Computed values

Q: What does r2SCAN give for O₈SiSn₆ (P6₃mc)?
A: The formation energy from the elements is -1.68 eV atom⁻¹.

Q: What does r2SCAN+rVV10 give for a random mixed crystal of CdSnAs₁.₈P₀.₂ (I4̄2d)?
A: The formation energy from the elements is -0.18 eV atom⁻¹.

Q: What does r2SCAN+rVV10 give for 1T-hafnium diselenide?
A: The formation energy from the elements is -1.54 eV atom⁻¹.

Q: What does r2SCAN+rVV10 give for molybdenyl nitrate (P2₁/c)?
A: The formation energy from the elements is -0.90 eV atom⁻¹.

Q: What does r2SCAN+rVV10 give for PuOI (P4/nmm)?
A: The formation energy from the elements is -2.71 eV atom⁻¹.

Task: estimate the r2SCAN+rVV10 result for BaNi₂ (P2₁/m).
Answer: formation energy from the elements 0.09 eV atom⁻¹

Task: estimate the r2SCAN result for LaO₉V₃ (P2₁/m).
Answer: formation energy from the elements -2.84 eV atom⁻¹

Task: estimate the r2SCAN result for a random mixed crystal of Al₀.₂₅Zr₀.₇₅B₂ (P6/mmm).
Answer: formation energy from the elements -0.76 eV atom⁻¹

Task: estimate the r2SCAN+U result for a random mixed crystal of LuNi₀.₇₅Co₀.₂₅O₃ (Pnma).
Answer: formation energy from the elements -2.50 eV atom⁻¹

Q: What does r2SCAN+rVV10 give for 2H-tin(IV) sulfide (P3̄m1)?
A: The formation energy from the elements is -0.52 eV atom⁻¹.
In the lab, SnS2 (P-3m1) shows a formation enthalpy of -0.578 eV/atom (berndtite).

Task: estimate the r2SCAN+U result for a random mixed crystal of V₂.₂₅Ti₀.₇₅O₅ (P1̄) (remark: The cell didn't keep the structure that is given, since the atoms of one kind of site moved 0.08 Å together, so its values are those of a distorted form).
Answer: formation energy from the elements -2.73 eV atom⁻¹

Q: What does r2SCAN give for lanthanum diphosphide (Cc)?
A: The formation energy from the elements is -1.27 eV atom⁻¹.

Task: estimate the r2SCAN result for a random mixed crystal of Ge₀.₇₃₈Ti₀.₂₆₂O₂ (P4₂/mnm).
Answer: formation energy from the elements -2.19 eV atom⁻¹

Task: estimate the r2SCAN result for tetragonal spinel Cu₂GeO₄.
Answer: formation energy from the elements -1.18 eV atom⁻¹

Q: What does r2SCAN+rVV10 give for HLa₂Nd₂ (P4/mmm)?
A: The formation energy from the elements is -0.20 eV atom⁻¹.

Task: estimate the r2SCAN result for a random mixed crystal of MnAl₀.₅Ga₀.₅ (P4/mmm).
Answer: formation energy from the elements -0.28 eV atom⁻¹